DFT (LDA) run on Mo2Ni4Al3Ga3 (#139) (remark: doubtful: it includes the strain energy of another functional's geometry) finished: E_f = -0.39 eV atom⁻¹
TASK run on Pb6HgS6Se (#160) finished: theoretical energy gap = 1.60 eV
TM run on B3As2Sb (#44), under uniaxial strain of +1.5% in the [010] direction finished: atomic volume = 15.0 Å³ per atom
MS-B86bl run on YPdRhGe2 (#119) finished: theoretical energy gap = 0.00 eV